First-principles data

FeNiB (Fmmm), biaxially strained by -1% in the (100) plane / MACE-MPA-0 (machine-learned potential) / energy difference ΔE with respect to the unstrained lattice: 2.653 meV/atom / ⟨σ_∥⟩ (tension positive): -4.845 GPa
CoSb3 (cobalt triantimonide) (Im-3), +1.5% uniaxial strain parallel to [111] / MACE-MPA-0 (machine-learned potential) / energy difference ΔE with respect to the unstrained lattice: 2.048 meV/atom / uniaxial stress σ (positive in tension): 1.844 GPa
La3Si2N3O4 (Immm), +0.75% biaxial strain in the (001) plane / MACE-MPA-0 (machine-learned potential) / energy difference ΔE with respect to the unstrained lattice: 1.231 meV/atom / ⟨σ_∥⟩ (tension positive): 2.140 GPa
BaSnGe3O9 (P-6c2), biaxially strained by +1.2% in the (10-10) plane / DFT (PBEsol) / energy difference ΔE with respect to the unstrained lattice: 2.021 meV/atom / ⟨σ_∥⟩ (tension positive): 1.947 GPa
gamma-TiAl (P4/mmm), +1% uniaxial strain along [100] / EAM (force field) / energy difference ΔE with respect to the unstrained lattice: 0.875 meV/atom / uniaxial stress σ (positive in tension): 1.643 GPa
SrC2N2S2 (C2/c), biaxially strained by -1% in the (001) plane / r2SCAN meta-GGA / energy difference ΔE with respect to the unstrained lattice: 0.885 meV/atom / ⟨σ_∥⟩ (tension positive): -0.570 GPa
Ga4TeSe3 (P2/m), biaxially strained by +4.5% in the (001) plane / PBE+D3(BJ) / energy difference ΔE with respect to the unstrained lattice: 28.47 meV/atom / ⟨σ_∥⟩ (tension positive): 3.666 GPa
Zr2TiGeO8 (Cm), +3% biaxial strain parallel to (100), zero out-of-plane strain / rigid-ion Morse (force field) / energy difference ΔE with respect to the unstrained lattice: 28.08 meV/atom / ⟨σ_∥⟩ (tension positive): 10.34 GPa
NaH6TeO6F (R3), -2.4% uniaxial strain parallel to [0001] / DFT (PBE) / energy difference ΔE with respect to the unstrained lattice: 1.043 meV/atom / uniaxial stress σ (positive in tension): -1.280 GPa
Al3GaP4 (P-43m), +1.5% strain along the [001] axis, no transverse cell relaxation / PET-OMat-S (machine-learned potential) / energy difference ΔE with respect to the unstrained lattice: 1.900 meV/atom / uniaxial stress σ (positive in tension): 1.895 GPa
Ta3Nb3Ga2 (Pmm2), -3% uniaxial strain parallel to [100] / PET-OMAD-S (machine-learned potential) / energy difference ΔE with respect to the unstrained lattice: 12.81 meV/atom / uniaxial stress σ (positive in tension): -8.352 GPa
InGaPSb (Pmm2), +2% biaxial strain parallel to (001), zero out-of-plane strain / r2SCAN meta-GGA / energy difference ΔE with respect to the unstrained lattice: 8.454 meV/atom / ⟨σ_∥⟩ (tension positive): 2.421 GPa